{"compound": "Pb4Cd2TeSSe4", "space_group": "C2", "method": "HSE06", "energy of mixing from Pb2CdSSe2 and Pb2CdTeSe2 in the Imm2 structure [meV/atom]": -0.489}